Calculated properties

At the MACE-MPA-0 (machine-learned potential) level, LaFePtGe2 (I-4m2, No. 119) (biaxially strained by -1.5% in the (001) plane) shows an E(ε) − E(0) of 3.094 meV/atom and a ⟨σ∥⟩ (tension positive) of -1.802 GPa.

At the DFT (PBEsol) level, ScAlN2 (P4/mmm, No. 123) shows a G_VRH of 177.7 GPa, a Young's modulus (Voigt–Reuss–Hill average) of 422.8 GPa, a single-crystal elastic constant C11 of 487.6 GPa, a single-crystal elastic constant C12 of 64.93 GPa and a single-crystal elastic constant C13 of 133.3 GPa.

According to DFT (PBE), ScInO3 (R32, No. 155) (biaxially strained by +2% in the (0001) plane) has a harmonic mean of the directional hole effective masses of 1.693 m₀, an E(ε) − E(0) of 9.201 meV/atom and a ⟨σ∥⟩ (tension positive) of 5.962 GPa.

At the DFT (PBEsol) level, Li2NiAlO4 (C2/m) (+0.75% biaxial strain in the (001) plane) shows a calculated bandgap of 0.0 eV.

According to DFT (PBEsol), Fe3Ni (P4/mmm) has a ρ of 8.491 g/cm³, a ⟨dNN⟩ of 2.433 Å, a lattice parameter along the a axis of 3.900 Å, a cell parameter along the c axis of 2.908 Å and a Ni-site bond length averaged over the 8 nearest neighbours of 2.433 Å.

According to SevenNet-l3i5 (machine-learned potential), CoNi2TiAl4 (Pmmm, No. 47) has a bulk modulus B0 of 151 GPa.

According to MACE-MPA-0 (machine-learned potential), CsCaBr3 (Pm-3m, No. 221) (using the CsPbBr3 cell parameters) (remark: without LO-TO splitting) has a highest phonon wavenumber at q = 0 (without LO–TO splitting) of 116 1/cm.

According to MACE-MPA-0 (machine-learned potential), MoCo2 (Fd-3m, No. 227) has a polycrystalline longitudinal sound velocity of 5.688 km/s, a shear sound speed (polycrystalline) of 3.052 km/s and a Debye temperature (elastic) of 442.8 K.